PbAu2SiSe4 (I222) (on the lattice of BaAu2SiSe4) was studied in r²SCAN, where its directionally averaged hole effective mass (harmonic mean) equals 0.572 m0. Within rigid-ion Morse (force field), high-temperature BaSiO3 (+2.4% biaxial strain in the (001) plane) is found to have an elastic strain energy of 5.871 meV atom⁻¹ and an average of the two in-plane principal stresses (tension taken as positive) of 2.311 GPa.